Simulation summary

1. tetragonal Li2 O1 Se1 Zn1 (P4/mmm), +2.4% strain along the [100] axis, no transverse cell relaxation: MACE-MPA-0 (machine-learned potential) min. optical phonon freq. at Γ (imag. as negative) -99.80 cm-1